Simulation summary

DFT (PBEsol) predicts that cubic LaY₃Po₄ (space group #221) has a DOS within ~0.4 eV of E_F of 0.685 states/eV per atom and a maximum zone-centre vibrational frequency of the computational cell of 156.8 cm^-1. SevenNet-0 (machine-learned potential) gives rhombohedral lanthanum zinc platinum oxide La₂ZnPtO₆ (space group #148) a Hill shear modulus of 45.24 GPa, a modulus of elasticity (Hill average) of 122.9 GPa, a C11 of 217.0 GPa, a C12 of 138.8 GPa, a C13 of 103.4 GPa and a C33 of 190.7 GPa. MS0 predicts that the La_Sr defect in tetragonal strontium nickel antimonide Sr₃Ni₄Sb₄ (space group #121) (1 in every 9 substituted) (remark: doubtful: it includes the strain energy of another functional's geometry) has a ΔE_sub of -0.40 eV. r²SCAN+D3(BJ) gives Si substituting for N (site 2 of 3) in YWN3 (space group Pm) (1 in 21) (remark: doubtful: it includes the strain energy of another functional's geometry) a ΔE_sub of 3.07 eV. DFT (PBEsol) gives tetragonal intermetallic La₆AgGa (space group #139) a C33 of 38.75 GPa, a C44 of 32.47 GPa, a Poisson's ratio (Hill) of 0.280, a polycrystalline longitudinal sound velocity of 2.958 km s⁻¹, a S-wave velocity of the polycrystalline material of 1.637 km s⁻¹ and a Debye temperature derived from elastic moduli of 175.1 K. DFT (PBEsol) predicts that tetragonal intermetallic Ta₂W(001) (space group #139) (film 19.5 angstroms in thickness) has a work function of 4.08 eV. DFT (r2SCAN) predicts that the La_Y defect in monoclinic Ba₂YB₂O₆Cl (space group #11) (1 in every 4 substituted) has an a-axis lattice constant of 6.478 Å, a b-axis length of 5.328 Å, a cell length c of 11.40 Å, a mean dopant–neighbour distance over the 7 closest atoms of 2.435 Å and a relative change in volume per atom of 1.889 %. HISS gives orthorhombic K₂MgH₃F(001) (space group #71) (film 13.3 angstroms in thickness) an E_vac − E_VBM of 4.60 eV. DFT (PBEsol) gives orthorhombic intermetallic LaAgZn₂ (space group #62) a lowest zone-center optical phonon frequency (negative if imaginary) of 52.12 cm^-1. PET-OMat-S (machine-learned potential) predicts that monoclinic intermetallic Co₂Pt₂Ni₅(100) (space group #12) (film 10.2 angstroms in thickness) has a surface formation energy of 2.44 J m-2. HISS gives monoclinic YSc₃CNS₂ (space group #12) a theoretical electronic band gap of 0.00 eV. DFT (r2SCAN) predicts that orthorhombic indium telluride In₂Te(010) (space group #63) (film 12.9 angstroms in thickness) has a work function of 4.48 eV. PET-MAD-S 1.6 (machine-learned potential) predicts that orthorhombic ordered Hf₀.₂₅Ti₁.₇₅ZnN (space group #39) (large pair separation) has a pair interaction energy E_int (negative values indicate attraction) of 0.006 eV. r²SCAN+rVV10 predicts that Mg2CuNiGe2 (space group Ibam) has a ΔH_f of -0.26 eV/atom. DFT (r2SCAN) gives the Ga_Rh (q = 0) defect in triclinic intermetallic Rh₂Ga₅ (space group #2) (28-site supercell) a mean outward relaxation of the nearest neighbours around the defect of 0.105 Å and a maximum host-atom displacement of 0.440 Å. rVV10 predicts that Bi substituting for Te (next to 1 Cd, 1 Hg and 2 Mg) in Mg2CdHgTe4 (space group Amm2) (1 in 16) (remark: doubtful) has a total spin magnetic moment of the cell of 0.225 μB and a largest single-site spin moment (m_max) of 0.059 μB. HISS predicts that the (100) surface of Sr2OPo (space group P4/nmm) (9.6 Å film) (remark: doubtful: it includes the strain energy of another functional's geometry) has a surface formation energy of 0.63 J m-2. DFT (r2SCAN) predicts that F substituting for O (4-fold site) in HfO2 (space group Pca21) (1 in 16) has a ΔE_sub of 2.38 eV. CAM-B3LYP predicts that HfZrTiS3Se3 (space group R3) has an onset energy of strong light absorption (abs. coeff. 10/μm) of 4.019 eV, a R(589 nm) of 22.09 %, a refractive index at 589 nm of 2.773, a k (589 nm) of 0.000, a refractive index at 193 nm of 2.472 and a k (193 nm) of 1.324. DFT (r2SCAN) predicts that the v_Ca (q = 0) defect in tetragonal Sr₂CaSbBr₃ (space group #123) (28-site supercell) has a mean outward relaxation of the nearest neighbours around the defect of 0.201 Å and a maximum host-atom displacement of 0.286 Å. DFT (r2SCAN) gives rhombohedral potassium hexafluoroosmate(V) (space group #166) an onset energy of strong light absorption (abs. coeff. 10/μm) of 4.488 eV, a R(589 nm) of 6.660 %, a refractive index at 589 nm of 1.696, a k (589 nm) of 0.000, a refractive index at 193 nm of 1.386 and a k (193 nm) of 0.148. DFT (r2SCAN) gives the C_O defect (next to 2 Ga and 1 Ir) in tetragonal iridium gallium oxide IrGaO₄ (space group #109) (C doping level: 6.25%) (remark: doubtful: the result may have an error that comes from the set-up or the analysis) a mean dopant–neighbour distance over the 3 closest atoms of 2.068 Å. DFT (r2SCAN) gives monoclinic Ca₄SmB₃O₁₀ (space group #8) (remark: doubtful: the cells may be in different spin or electronic states, so their differences needn't come from the stated change) a largest single-site spin moment (m_max) of 4.824 μB. hybrid DFT (HSE06) gives Pb8S5Se3 (space group P2/m) a theoretical largest eigenvalue gap in the neighborhood of the Fermi level of 0.813 eV and a theoretical ε(lowest unoccupied) − ε(highest occupied) of 0.813 eV.